Formula	System	Method	Remark	Result
a-SiOₓ (x = 1.5, Si44O66 model)	one triplet O2 molecule, at one cell's bottleneck, in a ring of 7 Si and 7 O atoms, centred 2.32 Å from the nearest atom of the undisturbed glass, closest contact O to O 2.50 Å	transition-state theory on r2SCAN+rVV10	not checked against measurements; the glass is a bond-switching model; the search can miss sites where the gas takes an electron or reacts; uncertain by an order of magnitude or more; a real film may be far more permeable	common logarithm of that cell's permeation coefficient in mol/(m s Pa) for a dilute gas at 25 °C -26.0; common logarithm of that cell's permeation coefficient in mol/(m s Pa) for a dilute gas at 200 °C -22.0; common logarithm of that cell's permeation coefficient in mol/(m s Pa) for a dilute gas at 400 °C -19.9; common logarithm of that cell's permeation coefficient in mol/(m s Pa) for a dilute gas at 900 °C -17.7
Y2Si2O7 in non-crystalline form	one Ar atom	transition-state theory on rev-vdW-DF2 on r2SCAN+rVV10 geometries	not checked against measurements; a learned potential made the glass; uncertain by an order of magnitude or more; a real film may be far more permeable; in some cells one of the path's saddles is unconfirmed, so the barrier may be too low, or a lower path may be missing	decadic logarithm of the gas permeability coefficient in mol/(m s Pa), low-concentration limit, 25 °C, median of 5 model cells -77.2; decadic logarithm of the gas permeability coefficient in mol/(m s Pa), low-concentration limit, 200 °C, median of 5 model cells -53.9; decadic logarithm of the gas permeability coefficient in mol/(m s Pa), low-concentration limit, 400 °C, median of 5 model cells -42.1; decadic logarithm of the gas permeability coefficient in mol/(m s Pa), low-concentration limit, 900 °C, median of 5 model cells -30.2
LaAlO3 in non-crystalline form	one H2O molecule	transition-state theory on r2SCAN on r2SCAN+rVV10 geometries	not checked against measurements; a learned potential made the glass; for the intact gas, which may also react with the glass; may be too low, as a cell with no path isn't counted; uncertain by an order of magnitude or more; a real film may be far more permeable; in some cells the gas reacts beyond the saddle, or one of the path's saddles is unconfirmed, so the barrier may be too low, or a lower path may be missing	log10 permeation coefficient in mol/(m·s·Pa), 200 °C, low-pressure limit, single-cell median -36.0; log10 permeation coefficient in mol/(m·s·Pa), 400 °C, low-pressure limit, single-cell median -30.2
amorphous GeSe2	one Ne atom	transition-state theory on rev-vdW-DF2 on r2SCAN+rVV10 geometries	not checked against measurements; a learned potential made the glass; uncertain by an order of magnitude or more; a real film may be far more permeable; in some cells the top is approximate, as no saddle converged	decadic logarithm of the gas permeability coefficient in mol/(m s Pa), low-concentration limit, 25 °C, median of 5 model cells -20.6; decadic logarithm of the gas permeability coefficient in mol/(m s Pa), low-concentration limit, 200 °C, median of 5 model cells -18.0; decadic logarithm of the gas permeability coefficient in mol/(m s Pa), low-concentration limit, 400 °C, median of 5 model cells -16.6
Sc2O3 in non-crystalline form	one H2 molecule, at one cell's bottleneck, in a ring of 3 Sc and 3 O atoms, centred 1.83 Å from the nearest atom of the undisturbed glass, closest contact H to O 1.87 Å	transition-state theory on r2SCAN+rVV10	not checked against measurements; a learned potential made the glass; bonds of the glass change; for the intact gas, which may also react with the glass; uncertain by an order of magnitude or more; a real film may be far more permeable	common logarithm of that cell's permeation coefficient in mol/(m s Pa) for a dilute gas at 25 °C -50.5; common logarithm of that cell's permeation coefficient in mol/(m s Pa) for a dilute gas at 200 °C -36.9; common logarithm of that cell's permeation coefficient in mol/(m s Pa) for a dilute gas at 400 °C -30.1